Computed values

With r²SCAN+rVV10, we obtain for Ga2STe3Zn (#1) a rms displacement along one axis at 0 K (Zn) of 0.050 Å, a rms displacement along one axis at 0 K (Ga) of 0.045 Å, a rms displacement along one axis at 0 K (Te) of 0.040 Å and a rms displacement along one axis at 0 K (S) of 0.053 Å.
With r²SCAN+U, we obtain for Co3FeO8 (#9) a rms displacement along one axis at 0 K (Co) of 0.034 Å, a rms displacement along one axis at 0 K (Fe) of 0.038 Å and a rms displacement along one axis at 0 K (O) of 0.052 Å.
With DFT-r2SCAN, we obtain for La2O5Se2Ti2 (#12) a rms displacement along one axis at 0 K (La) of 0.034 Å, a rms displacement along one axis at 0 K (Ti) of 0.041 Å, a rms displacement along one axis at 0 K (O) of 0.059 Å and a rms displacement along one axis at 0 K (Se) of 0.041 Å.
With r²SCAN+U, we obtain for rhabdophane-type CeO4P a rms displacement along one axis at 0 K (Ce) of 0.033 Å, a rms displacement along one axis at 0 K (P) of 0.041 Å and a rms displacement along one axis at 0 K (O) of 0.061 Å.
Calculations on BaAl2GeS6 (P1) with DFT-r2SCAN yield a rms displacement along one axis at 0 K (Ba) of 0.050 Å, a rms displacement along one axis at 0 K (Al) of 0.052 Å, a rms displacement along one axis at 0 K (Ge) of 0.042 Å and a rms displacement along one axis at 0 K (S) of 0.055 Å.
With DFT-r2SCAN, we obtain for BiClMnS2 (#62) a rms displacement along one axis at 0 K (Bi) of 0.037 Å, a rms displacement along one axis at 0 K (Mn) of 0.053 Å, a rms displacement along one axis at 0 K (S) of 0.052 Å and a rms displacement along one axis at 0 K (Cl) of 0.061 Å.
Calculations on CrF6In3 (#148) with r²SCAN+U yield a rms displacement along one axis at 0 K (In) of 0.054 Å, a rms displacement along one axis at 0 K (Cr) of 0.045 Å and a rms displacement along one axis at 0 K (F) of 0.073 Å.
With r²SCAN+U, we obtain for Cr2F8Mn (#121) a rms displacement along one axis at 0 K (Mn) of 0.046 Å, a rms displacement along one axis at 0 K (Cr) of 0.038 Å and a rms displacement along one axis at 0 K (F) of 0.061 Å.
Calculations on orthorhombic Cu2GeSe3 with DFT-r2SCAN yield a rms displacement along one axis at 0 K (Cu) of 0.053 Å, a rms displacement along one axis at 0 K (Ge) of 0.042 Å and a rms displacement along one axis at 0 K (Se) of 0.043 Å.
With r²SCAN+rVV10, we obtain for PSe (C2/m) a rms displacement along one axis at 0 K (P) of 0.056 Å and a rms displacement along one axis at 0 K (Se) of 0.052 Å.
Calculations on FO2Sb (#9) with DFT-r2SCAN yield a rms displacement along one axis at 0 K (Sb) of 0.029 Å, a rms displacement along one axis at 0 K (O) of 0.057 Å and a rms displacement along one axis at 0 K (F) of 0.059 Å.
With DFT-r2SCAN, we obtain for CsO12Se2V3 (#173) a rms displacement along one axis at 0 K (Cs) of 0.049 Å, a rms displacement along one axis at 0 K (V) of 0.040 Å, a rms displacement along one axis at 0 K (Se) of 0.039 Å and a rms displacement along one axis at 0 K (O) of 0.060 Å.
Calculations on Li2SeO4·H2O (#4) with DFT-r2SCAN yield a rms displacement along one axis at 0 K (H) of 0.158 Å.
Calculations on Mg2MnO6W (#146) with r²SCAN+U yield a rms displacement along one axis at 0 K (Mg) of 0.050 Å, a rms displacement along one axis at 0 K (Mn) of 0.043 Å, a rms displacement along one axis at 0 K (W) of 0.027 Å and a rms displacement along one axis at 0 K (O) of 0.054 Å.
Calculations on Bi2NiPtO6 (R3) with r²SCAN+U yield a rms displacement along one axis at 0 K (Bi) of 0.031 Å, a rms displacement along one axis at 0 K (Ni) of 0.039 Å, a rms displacement along one axis at 0 K (Pt) of 0.026 Å and a rms displacement along one axis at 0 K (O) of 0.056 Å.
With r²SCAN+U, we obtain for Ni2FeRhO6 (R3) a rms displacement along one axis at 0 K (Ni) of 0.037 Å, a rms displacement along one axis at 0 K (Fe) of 0.039 Å, a rms displacement along one axis at 0 K (Rh) of 0.029 Å and a rms displacement along one axis at 0 K (O) of 0.053 Å.
Calculations on HgCd2Se3 (Cc) with r²SCAN+rVV10 yield a rms displacement along one axis at 0 K (Hg) of 0.049 Å, a rms displacement along one axis at 0 K (Cd) of 0.049 Å and a rms displacement along one axis at 0 K (Se) of 0.047 Å.
Calculations on Cd2SeTe (#160) with r²SCAN+rVV10 yield a rms displacement along one axis at 0 K (Cd) of 0.049 Å, a rms displacement along one axis at 0 K (Te) of 0.044 Å and a rms displacement along one axis at 0 K (Se) of 0.047 Å.
With DFT-r2SCAN, we obtain for AsPSnZn (#9) a rms displacement along one axis at 0 K (Zn) of 0.047 Å, a rms displacement along one axis at 0 K (Sn) of 0.038 Å, a rms displacement along one axis at 0 K (As) of 0.041 Å and a rms displacement along one axis at 0 K (P) of 0.049 Å.
Calculations on Li2MnS4Sn (#7) with DFT-r2SCAN yield a rms displacement along one axis at 0 K (Li) of 0.094 Å, a rms displacement along one axis at 0 K (Mn) of 0.052 Å, a rms displacement along one axis at 0 K (Sn) of 0.040 Å and a rms displacement along one axis at 0 K (S) of 0.057 Å.
With DFT-r2SCAN, we obtain for Mn2RuSi (F-43m) a rms displacement along one axis at 0 K (Mn) of 0.040 Å, a rms displacement along one axis at 0 K (Ru) of 0.036 Å and a rms displacement along one axis at 0 K (Si) of 0.049 Å.
Calculations on Li7NbO6 (#146) with DFT-r2SCAN yield a rms displacement along one axis at 0 K (Li) of 0.081 Å, a rms displacement along one axis at 0 K (Nb) of 0.033 Å and a rms displacement along one axis at 0 K (O) of 0.056 Å.
With r²SCAN+U, we obtain for CrLuO4 (#98) a rms displacement along one axis at 0 K (Lu) of 0.030 Å, a rms displacement along one axis at 0 K (Cr) of 0.036 Å and a rms displacement along one axis at 0 K (O) of 0.060 Å.
With r²SCAN+rVV10, we obtain for Al2Te6Zn3 (#146) a rms displacement along one axis at 0 K (Zn) of 0.051 Å, a rms displacement along one axis at 0 K (Al) of 0.055 Å and a rms displacement along one axis at 0 K (Te) of 0.041 Å.